GGA-PBE gives the (110) surface plane of B2 rhodium aluminide (film 12.7 angstroms in thickness) a specific surface energy of 1.78 J/m2.
GGA-PBE predicts that the (010) surface plane of orthorhombic bismuth selenoiodide [Pnma] (film 6.3 angstroms in thickness) has a specific surface energy of 0.29 J/m2.
SCAN gives the (111) surface plane of cubic potassium hexabromoplatinate [Fm-3m] (film 5.8 angstroms in thickness) (remark: doubtful: it includes the strain energy of another functional's geometry) a specific surface energy of 0.08 J/m2.
SevenNet-0 (machine-learned potential) predicts that the (001) surface of ReSTe [F-43m] (10.2 Å film) has a specific surface energy of 0.25 J/m2.
PET-OMAD-S (machine-learned potential) gives the (100) surface plane of orthorhombic ordered GaP0.5As0.5 [Pmn21] (film 7.9 angstroms in thickness) a specific surface energy of 0.67 J/m2.
GGA-PBEsol predicts that the (010) surface plane of orthorhombic ordered Ta0.5Nb0.5N [Pmm2] (film 13.2 angstroms in thickness) has a specific surface energy of 3.35 J/m2.
rev-vdW-DF2 predicts that the (010) surface of Ba2LaSbO6 [C2/m] (6.1 Å film) (remark: doubtful: it includes the strain energy of another functional's geometry) has a specific surface energy of 1.34 J/m2.
GGA-PBEsol predicts that the (10-10) surface plane of 2H-copper gallium oxide (film 5.1 angstroms in thickness) (remark: doubtful: it includes the strain energy of another functional's geometry) has a specific surface energy of 0.96 J/m2.
MACE-MPA-0 (machine-learned potential) predicts that the (010) surface of TaIrSi [Pnma] (3.8 Å film) has a specific surface energy of 2.40 J/m2.
SevenNet-l3i5 (machine-learned potential) gives the (0001) surface plane of geikielite (magnesium titanate) [R-3] (film 14.0 angstroms in thickness) a specific surface energy of 1.59 J/m2.
In experiments on Pd (fcc, Fm-3m), the mean surface energy is 2.1 J/m². rVV10 predicts that the (001) surface plane of face-centered cubic palladium (film 21.3 angstroms in thickness) (remark: doubtful: it includes the strain energy of another functional's geometry) has a specific surface energy of 1.71 J/m2.
EAM (force field) gives the (11-20) surface of NiCuAl [P3m1] (5.3 Å film) a specific surface energy of 1.54 J/m2.
PW91 predicts that the (11-20) surface of AgAl [R-3m] (7.4 Å film) (remark: doubtful: it includes the strain energy of another functional's geometry) has a specific surface energy of 0.77 J/m2.
GGA-PBE predicts that the (100) surface plane of tetragonal indium bismuthide [P4/nmm] (film 12.2 angstroms in thickness) (remark: doubtful: it includes the strain energy of another functional's geometry) has a specific surface energy of 0.35 J/m2.
GGA-PBE predicts that the (100) surface plane of tetragonal ZrLuSb [I4/mmm] (film 6.4 angstroms in thickness) has a specific surface energy of 1.27 J/m2.
PET-MAD-S 1.6 (machine-learned potential) gives the (010) surface of Nb2AsP [Imm2] (3.4 Å film) a specific surface energy of 1.96 J/m2.